When the band of the O-H stretch of weakly hydrogen-bonded OH bonded to Hf and Si (mixed with the O-H stretch of weakly hydrogen-bonded OH bonded to Si; one mode per cell) at the reacting site after the step O-HfBr3* + H → O-HfBr2* + HBr (earlier: HfBr4 binds at O-H and loses Br as HBr) on α-cristobalite SiO2(101) with 4.9 single silanols per nm² (1.6 nm² cell) is calculated with rev-vdW-DF2 (remark: not checked against measurements; the product may have lower forms), the infrared intensity (per cell, field normal to the surface) is 0.1 km/mol.